crystal  space group  theory  remark  ΔE_f [eV/atom]
In5GeS4  I4/m, No. 87  SevenNet-l3i5 (machine-learned potential)  -  -0.36
CaLuSi2  Amm2, No. 38  DFT (PBEsol)  -  -0.66
Pd5Ni2Si2Ge2  P3m1, No. 156  revTPSS  doubtful: it includes the strain energy of another functional's geometry  -0.40
Cu2ZnPbS2Se2  Fmm2, No. 42  r2SCAN meta-GGA  -  -0.45
Ca6SO2I6  P-31m  SevenNet-l3i5+D3(BJ) (machine-learned potential)  -  -2.11
Co4RuAl3  P4mm, No. 99  r2SCAN meta-GGA  doubtful  -0.28
La3Cu4Sn4  I-43m, No. 217  DFT-LDA  doubtful: it includes the strain energy of another functional's geometry  -0.39
ScFe2Ga4  I4/mmm, No. 139  DFT-LDA  doubtful: it includes the strain energy of another functional's geometry  -0.36
MnCoLi2  P4/mmm, No. 123  RPA@PBEsol  doubtful: it includes the strain energy of another functional's geometry  0.31
In2AsSb  Aem2, No. 39  DFT (PBEsol)  -  -0.12
ReTiSe4  Cmmm  DFT-LDA  doubtful: it includes the strain energy of another functional's geometry  -0.45
V5Co6Si  Cmmm, No. 65  r2SCAN meta-GGA  -  -0.27